First-principles data

| Crystal | Case | Theory | Remark | Harmonic wavenumber [cm-1] |
|---|---|---|---|---|
| α-cristobalite SiO₂(101) surface with 4.9 single silanol groups per nm² | band of the skeletal bend at CH bonded to two C and Ir (mixed with the antisymmetric Ir-C stretch of CH bonded to two C and Ir; the lower in wavenumber of 2 such; one mode per cell) at the reacting site after the step O-H* + Ir(EtCp)(cod) → O-Ir(cod)* + EtCpH (cod = 1,5-cyclooctadiene), slab model with a cell area of 1.6 nm² | PBEsol | such values missed their lab check in r2SCAN+rVV10; another conformer than in r2SCAN+rVV10; the product may have lower forms | 601 |